Computed values

DFT (PBEsol) run on HfIn2, slab model of the (001) surface, about 13 Å thick finished: computed band gap Eg = 0.0 eV
DFT (PBEsol) run on PbSi4Ge4C (P1) finished: computed band gap Eg = 0.0 eV